At the r2SCAN-D4//PBE0-D3(BJ) level, the gas-phase reaction SnCl3(O2CH) → SnHCl3 + CO2 (remark: not checked against measurements) shows a reaction enthalpy at 298 K of 20.4 kJ/mol.

At the HSE06 level, ScAu (Pm-3m, cubic) (DFT-r2SCAN optimised crystal structure) (remark: the lattice has imaginary phonons at 295 K in one or more functionals) shows a G/A (ballistic) across (001) of 0.693 ×10¹⁵ S/m², a G/A (ballistic) across (110) of 0.814 ×10¹⁵ S/m² and a G/A (ballistic) across (111) of 0.889 ×10¹⁵ S/m².

At the RPBE//rev-vdW-DF2 level, Si(CH3)(OH)* dissociation into CH3* and SiOH* on Mo(110) shows an activation barrier relative to the adsorbed reactant of 0.55 eV.

At the HSE06 level, interstitial H near the interface of Si3N4 on the polar faces of Al0.25Ga0.75N (1.4 Å into the amorphous Si3N4 from interface 1, the metal face, (0001), of Al0.25Ga0.75N against Si3N4, bonded to 1 N at charge +1, bonded to 1 Si at charge -1) (remark: one site in one model; shallow levels aren't counted; the defect moves or rebonds away from this site) shows a charge state with minimum formation energy at the Al0.25Ga0.75N VBM of 1 e and a most stable defect charge when the Fermi energy is at the bottom of the Al0.25Ga0.75N conduction band of -1 e.

According to ωB97M-V//r2SCAN+rVV10, the reaction GeH4(g) → GeH3* + H* (dissociative adsorption; GeH3 goes to the C atom and H to the Si atom) at an atom of a step's edge and a top atom bonded to it (bare C and bare Si) on otherwise H-covered 4H-SiC(0001) with bilayer steps (2.62 nm² cell) (remark: not checked against measurements) has an adsorption energy before reaction (negative if bound) of -0.50 eV, a reaction energy from separated reactants to product of -2.62 eV and an energy of the product at the best site found, relative to the separated reactants of -3.14 eV.

According to r2SCAN, R3m InGaZnO4 with 11.1% of the Ga atoms replaced by Zr (1.4×10²¹ cm⁻³) (periodically doped crystal, Ga and Zn segregated by layer, neutral dopants, cell held at the pristine r2SCAN size and shape, no spin-orbit interaction) (remark: not checked against measurements) has a relative band velocity at E_F (doped/undoped, with the dopant-array band-folding correction) of 0.99, a retained spectral weight (unfolded band, Fermi surface) of 96 %, a relative Zr weight in the band's Fermi-surface states of 1.0 % and a projected weight of the undoped band on the atom to be replaced, at the Fermi surface of 1.8 %.

At the optB88-vdW//r2SCAN+rVV10 level, bis(ethylbenzene)molybdenum adsorbed on amorphous Al2O3 with 7.2×10¹⁴ OH/cm² (2.22 nm² periodic slab model) (remark: not checked against measurements; one patch of a glass that a learned potential made; the slab has a lower form) shows a molecular E_ads, negative for exothermic adsorption of -1.32 eV.

According to r2SCAN+rVV10, t-ZrO2 (space group P42/nmc) co-doped with 12.5% La and 6.25% Ti on cation sites plus 3.12% compensating V_O per O site (zero external stress, random alloy modelled by one Zr26La4Ti2O62 SQS) (remark: this method missed its lab check; the polar phase is strongly distorted; the tetragonal cell is distorted, and is tetragonal only on average) has a ΔE relative to the polar Pca2_1 phase of -32.7 meV per formula unit.

According to r2SCAN ΔSCF on HSE06 geometries, an O atom (bonded to 2 Si at 1.63 to 1.69 Å with an angle of 117°; 3.3 Å from the defect's centre; 0.5 Å into the Si from the interface) at a Si dangling bond (backed by three Si, a model of the Pb1 centre) (charge 0; spin moment 1 μB; 1.0 Å into the Si from the interface) in a stack of SiO2/Si(001) stack compressed biaxially by 1.5% (remark: atoms' shifts narrowly missed their lab check; one small model of the interface; the mean of any spin-split line) has an O 1s core-level shift relative to the same atom in the defect-free structure of -0.02 eV.

According to harmonic transition-state theory on rev-vdW-DF2, the reaction Ni(PF3)2* → Ni(PF3)* + PF3* on Ni/Si-terminated NiSi(111) (remark: this method missed its lab check on barriers) has a log10(k_f/s⁻¹) at 200 °C of 8.8, a log10(k_f/s⁻¹) at 300 °C of 9.5, a log10(k_f/s⁻¹) at 400 °C of 10.0 and a log10(k_rev/s⁻¹) at 300 °C, per site at unit coverages of 5.2.

According to RPBE//rev-vdW-DF2, the reaction COH* → CO* + H* on Ru(10-15) (remark: not checked against measurements) has an energy change of the surface reaction, each species adsorbed on its own of -0.91 eV.

According to HSE06 ΔSCF on r2SCAN geometries, an O atom (neighbours Ga at 1.81 Å (which has 4 O), Zn at 1.86 Å (3 O), Zn at 2.03 Å (4 O); 3.14 Å from the defect) at an O vacancy (charge 0; the missing O was bonded to 1 In, 1 Ga and 1 Zn; nearest metals In at 1.6 Å, Ga at 1.7 Å, Zn at 2.2 Å, Zn at 3.0 Å and Ga at 3.6 Å) in amorphous InGaZnO4 (a-InGaZnO4) (remark: not checked against measurements; a learned potential made the glass) has a ΔE_B(O 1s) with respect to the pristine-film O average of -0.26 eV.

According to optB88-vdW//r2SCAN+rVV10, the reaction N-H* + Ru(chd)(CO)3 → N-Ru(CO)3(chd·H)* (Ru(chd)(CO)3 = tricarbonyl(1,3-cyclohexadiene)ruthenium) on amorphous Si3N4 with 4.3 NH2 and 4.3 NH per nm² (1.16 nm² cell) (remark: not checked against measurements; its edge-sharing tetrahedra may be unusually reactive; one patch of a glass that a learned potential made; the slab has a lower form) has an adsorbed-product state energy with respect to the isolated reactants of 0.33 eV.

At the HSE06+rVV10 on r2SCAN+rVV10 geometries level, one Re atom on a free-standing pristine SnS2 monolayer with the octahedral 1T structure (remark: not checked against measurements; a trap on the path costs more to leave) shows a through-sheet diffusion barrier from where the atom lands of 1.07 eV.

At the ωB97M-V level, the gas-phase reaction CH3NC(CH3)NCO → CH3NCCH2 + NHCO (remark: this method missed its lab check on main-group barriers) shows a ΔH‡_298 (single step) of 178.3 kJ/mol and an entropy change on activation at 298 K and 1 bar, one step of 9 J/(mol K).

According to r2SCAN ΔSCF, a Ga atom (neighbours O at 1.83, 1.83 and 1.84 Å; H at 1.63 Å; nearest metal Ga at 2.79 Å; 1.63 Å from the defect) at an O vacancy holding one H (charge +1; as H on metal; the missing O was bonded to 2 Ga and 2 Zn; nearest metals Ga at 1.8 Å, Zn at 2.0 Å, Ga at 2.5 Å, Zn at 2.7 Å and Zn at 2.9 Å) in gallium zinc oxide (amorphous, 1 Ga per 1 Zn) (remark: not checked against measurements; a learned potential made the glass; without the cell's charged background, about 0.2 eV higher per unit of positive charge) has a ΔE_B(Ga 2p) with respect to the pristine-film Ga average of 0.03 eV.